- Al5As4Sb in R3m: LDA (remark: doubtful: it includes the strain energy of another functional's geometry) energy of formation -0.38 eV per atom